First-principles data

gaseous HfCpMe3 (name: (cyclopentadienyl)trimethylhafnium) was studied in ωB97M-V//ωB97X-D3(BJ) (remark: not checked against measurements), where its IE_v equals 9.05 eV and its adiabatic ionisation energy equals 8.40 eV.

gaseous GeMe3(iPr) (name: isopropyltrimethylgermane) was studied in PBE0-D3(BJ)//ωB97X-D3(BJ) (remark: not checked against measurements), where its IE_v equals 9.02 eV and its adiabatic ionisation energy equals 8.02 eV.

gaseous CuEt (name: ethylcopper) was studied in ωB97M-V//ωB97X-D3(BJ) (remark: not checked against measurements), where its IE_v equals 8.28 eV, its adiabatic ionisation energy equals 8.02 eV, its vertical electron affinity equals 0.25 eV, its EA (adiabatic) equals 0.31 eV and its E(neutral) − E(anion) at the anion's equilibrium geometry equals 0.33 eV.

gaseous V(vinyl)Cl3 (name: trichloro(vinyl)vanadium) was studied in B2GP-PLYP-D3(BJ)//ωB97X-D3(BJ) (remark: not checked against measurements), where its IE_v equals 8.16 eV, its adiabatic ionisation energy to the rearranged cation equals 8.78 eV, its vertical electron affinity equals 2.72 eV and its EA (adiabatic) equals 3.20 eV.

gaseous Ca(OH) (name: hydroxocalcium) was studied in r2SCAN-D4//ωB97X-D3(BJ) (remark: not checked against measurements), where its IE_v equals 5.43 eV, its adiabatic ionisation energy equals 5.36 eV, its vertical electron affinity equals 0.64 eV, its EA (adiabatic) equals 0.67 eV and its E(neutral) − E(anion) at the anion's equilibrium geometry equals 0.69 eV.

gaseous Co(EtCp)2 (name: bis(ethylcyclopentadienyl)cobalt) was studied in PBE0-D3(BJ)//ωB97X-D3(BJ) (remark: the double hybrid and the other functionals disagree), where its IE_v equals 5.42 eV and its adiabatic ionisation energy equals 5.19 eV.

Within ωB97M-V//ωB97X-D3(BJ), gaseous SiF2 (name: silicon difluoride) is found to have an IE_v of 11.18 eV, an adiabatic ionisation energy of 10.79 eV and an EA (adiabatic) of 0.20 eV.

gaseous SrCl (name: strontium monochloride) was studied in PBE0-D3(BJ)//ωB97X-D3(BJ) (remark: not checked against measurements), where its IE_v equals 5.65 eV, its adiabatic ionisation energy equals 5.59 eV, its vertical electron affinity equals 1.05 eV, its EA (adiabatic) equals 1.09 eV and its E(neutral) − E(anion) at the anion's equilibrium geometry equals 1.12 eV.

gaseous Sb(SiH3)3 (name: tris(silyl)antimony) was studied in ωB97M-V//ωB97X-D3(BJ) (remark: not checked against measurements), where its IE_v equals 8.86 eV, its adiabatic ionisation energy equals 7.83 eV, its EA (adiabatic) equals 0.23 eV and its E(neutral) − E(anion) at the anion's equilibrium geometry equals 1.51 eV.

Within r2SCAN-D4//ωB97X-D3(BJ), gaseous Hf(CH2SiMe3)Cl3 (name: trichloro(trimethylsilylmethyl)hafnium) (remark: not checked against measurements) is found to have an IE_v of 9.34 eV, an adiabatic ionisation energy to the rearranged cation of 8.73 eV, a vertical electron affinity of 0.25 eV, an EA (adiabatic) of 0.80 eV and an E(neutral) − E(anion) at the anion's equilibrium geometry of 1.93 eV.

gaseous (CH2SiCl2)2 (name: 1,1,3,3-tetrachloro-1,3-disilacyclobutane) was studied in B2GP-PLYP-D3(BJ)//ωB97X-D3(BJ), where its IE_v equals 10.22 eV, its adiabatic ionisation energy equals 9.70 eV and its EA (adiabatic) equals 0.56 eV.

gaseous ZnCl(OAc) (name: (acetato)chlorozinc) was studied in PBE0-D3(BJ)//ωB97X-D3(BJ) (remark: not checked against measurements), where its IE_v equals 10.50 eV, its adiabatic ionisation energy to the rearranged cation equals 10.14 eV, its EA (adiabatic) equals 0.86 eV and its E(neutral) − E(anion) at the anion's equilibrium geometry equals 2.14 eV.